Simulation summary

We ran ωB97M-V/C-PCM//B3LYP-D4 on the Ti–O bond-breaking reaction between HF$_{2}$⁻ and Ti(OH)$_{3}$-OSi(OH)$_{3}$ (titanium silicate in the cluster approximation) under aqueous conditions (3 additional explicit water molecules, 1 M etchant, pathway in which the metal first binds the incoming group) (remark: this method missed its lab check; includes the metal's uptake of water; the metal may hold too few waters; forms with a further bridge, which can be much lower, were left out) and found that its relative Gibbs energy of IM3 (bond unbroken, new non-aqua ligand on the metal center, separated reactants = 0, 25 °C) is -43.9 kJ/mol and its G(TS4) − G(separated reactants) for Ti-O cleavage at 25 °C is -35.0 kJ/mol.

When the band of the bend of CH bonded to two C and Hf (the 2nd highest in wavenumber of 6 such; 2 modes per cell) at the reacting site after the step O-H* + HfCp2Cl2 → O-Hf(C5H5)2Cl* + HCl on hydroxylated monoclinic HfO$_{2}$(-111) slab carrying 2.3 bridging and 2.3 terminal OH groups per square nanometer (cell area 1.3 nm²) is calculated with r2SCAN+rVV10 (remark: not checked against measurements; the product may have lower forms), the I$_{IR}$ per cell (E ⊥ surface) is 0.2 km/mol.

When orthorhombic IrTa in Pmma (monocrystalline with (101) top facet, current flow in the plane of that facet and normal to [010], zero surface specularity) is calculated with PBEsol + a Boltzmann size-effect model (remark: not checked against measurements; its bulk resistivity comes from a calculation that missed its lab check; the lattice has imaginary phonons at 295 K in one or more functionals), the electrical resistivity at T = 295 K for a square cross-section interconnect line with 5 nm width is 64.0 μΩ-cm, the electrical resistivity at T = 295 K for a square cross-section interconnect line with 10 nm width is 53.3 μΩ-cm and the electrical resistivity at T = 295 K for a square cross-section interconnect line with 20 nm width is 48.0 μΩ-cm.

When an O atom (bonded to 4 Zn; 3.46 Å from the defect) at interstitial H (charge -1; as a hydroxyl; nearest metals Zn at 2.2 Å, Zn at 2.3 Å, Zn at 2.3 Å, Zn at 2.4 Å and Zn at 2.5 Å) in a-Ga-Zn-O (cation ratio Ga:Zn = 1:5) is calculated with r2SCAN (remark: not checked against measurements; a learned potential made the glass; it may ionize in a larger cell; metals trap two of the electrons, and in HSE06 such forms are almost never as stable as charge +1; without the cell's charged background, about 0.2 eV higher per unit of positive charge; with the core hole its sign may differ), the initial-state chemical shift of the O 1s binding energy from its mean in the defect-free film is -0.51 eV and the initial-state oxygen 1s core-electron binding energy minus that of the same atom without the defect is -0.25 eV.

When an isolated Ru adatom on Ag(111) under 3% biaxial tensile strain is calculated with r2SCAN+rVV10 (remark: this method missed its lab check on metal adatoms), the E$_{b}$ of the adatom relative to the free atom (negative = bound) is -2.699 eV.

When the reaction N-H* + N-Ti(OiPr)3* → (N)2Ti(OiPr)2* + iPrOH (later ligand exchange; following N-H* + Ti(OiPr)4 → N-Ti(OiPr)3* + iPrOH; the grafted Ti is bonded to one NH of the surface) on β-phase Si$_{3}$N$_{4}$(0001) at coverages of 6.0 NH$_{2}$ nm⁻² and 6.0 NH nm⁻² (1.50 nm² supercell) is calculated with r2SCAN+rVV10 (remark: not checked against measurements; may be largely strain), the reaction energy to the separated products is 1.53 eV, the ΔE$_{rxn}$ to the adsorbed products, prior to product desorption is 0.87 eV and the ΔE for desorption of the volatile product is 0.66 eV.

We ran r2SCAN+rVV10 on Ce-alloyed polar Pca2₁ ZrO$_{2}$ with Ce on 12.5% of cation sites (biaxially strained (+2%) (111) film, single Zr$_{28}$Ce$_{4}$O$_{64}$ SQS, coherent polarization reversal through the tetragonal structure) (remark: this method missed its lab check; probably an upper bound; real films switch at far lower fields) and found that its intrinsic coercive field from max. dE/dP along the path, forward switching is 4.9 MV/cm and its homogeneous-switching coercive field from the path's steepest slope, backward is 4.8 MV/cm.

When the fifth transition state in the aqueous cleavage of the Si-N bond of Si(NH2)2(OH)-NHSiH3 (a cluster model of silicon nitride) by acid hydrolysis with H3O⁺ (6 further explicit waters, etchant at 1 mol/L, associative path; at this point: H transfer) is calculated with B3LYP-D4/C-PCM, the Si–N distance to the leaving group is 1.806 Å and the magnitude of the imaginary wavenumber is 834 cm^-1.

We ran ωB97M(2) with measured sublimation enthalpies on the reaction WOCl$_{4}$(g) + 2 Al(CH$_{3}$)$_{3}$(g) → W(s) + 2 Al(CH$_{3}$)Cl$_{2}$(g) + CO(g) + 3 CH$_{4}$(g) (remark: the same calculation in ωB97M-V missed its lab check) and found that its ΔH$_{rxn}$(298 K) is -3.67 eV.

When an O atom (bonded to 4 In; to 3 In without the defect; 3.91 Å from the defect) at an O vacancy (charge +2; the missing O was bonded to 3 In and 1 Ga; nearest metals Ga at 2.3 Å, In at 2.6 Å, In at 2.6 Å, In at 2.6 Å and Zn at 2.7 Å) in amorphous In-Ga-Zn oxide (In:Ga:Zn = 4:1:1) is calculated with LAK on r2SCAN geometries (remark: such values missed their lab check; a learned potential made the glass; the sign means little, as η is near 1), the C_Q (e²qQ/h) of ¹⁷O is -2.79 MHz.

When the aqueous cleavage of the Si-C bond of Si(OH)2-CH2 in the ring Si(OH)2CH2(SiH2CH2)2 (a cluster model of SiC or SiCO) by HF2⁻ (with 3 extra explicit water molecules and 1 M etchant, via an associative route) is calculated with ωB97M-V/C-PCM//B3LYP-D4 (remark: this method missed its lab check; the change with temperature is unreliable), the log10 k (Eyring, per bond, k in s⁻¹, 80 °C, 1 M etchant) is -11.0.

We ran RPBE on an ordered alloy with Os on 1 of 16 Mo sites in Mo (molybdenum) in Im-3m (Mo$_{15}$Os cell in Pm-3m, no net charge, uniaxial-stress tension in [100], other stress components zero) and found that its true tensile stress σ at ε = 11.9% is 24.1 GPa, its true tensile stress σ at ε = 12.5% is 24.0 GPa, its true tensile stress σ at ε = 13.1% is 23.6 GPa, its true tensile stress σ at ε = 13.8% is 23.0 GPa and its true tensile stress σ at ε = 15% is 20.8 GPa.